Computed values

Fe2InSi (P4/mmm), AFM, alternating (100) planes by PBEsol+SOC → average DOS within approximately ±0.4 eV of the Fermi level 1.087 states/eV per atom, largest on-site spin moment 0.574 μ_B, max. abs. orbital moment on a single atom 0.028 μ_B, energy relative to the ferromagnetically initialized state 9.97 meV per Fe atom
Ti2V2SSe7 (P3m1) by r2SCAN+D3(BJ) (remark: doubtful: the average over energy may be far from the value at the Fermi level itself, and can even change the other way) → average DOS within approximately ±0.4 eV of the Fermi level 0.307 states/eV per atom
VMn3Te8 (R-3m) by rev-vdW-DF2 → average DOS within approximately ±0.4 eV of the Fermi level 0.632 states/eV per atom, spin polarization near EF 11.69 %, largest on-site spin moment 2.986 μ_B
Ga7Bi3As2Sb2 (R3m) by GGA-PBEsol → average DOS within approximately ±0.4 eV of the Fermi level 0.102 states/eV per atom
Nb2ZrTaW4Si4 (Amm2) by HSE06 → average DOS within approximately ±0.4 eV of the Fermi level 0.538 states/eV per atom, Hill-averaged shear modulus GH 112.6 GPa, Young's modulus (Voigt–Reuss–Hill average) 292.3 GPa, ν_VRH 0.298, longitudinal wave velocity of the polycrystalline aggregate 5.777 km s⁻¹, vt (polycrystal) 3.101 km s⁻¹
Ca2LuCo7P3 (I-4m2) by BLYP → average DOS within approximately ±0.4 eV of the Fermi level 1.109 states/eV per atom, spin polarization near EF -15.23 %, largest on-site spin moment 0.817 μ_B
Bi3TiAl2O9 (P-3m1) by rMS-RPBEl (remark: doubtful: the cells may be in different spin or electronic states, so their differences needn't come from the stated change) → average DOS within approximately ±0.4 eV of the Fermi level 0.240 states/eV per atom
Ti5Se6 (R-3m) by vdW-DF2 → average DOS within approximately ±0.4 eV of the Fermi level 1.084 states/eV per atom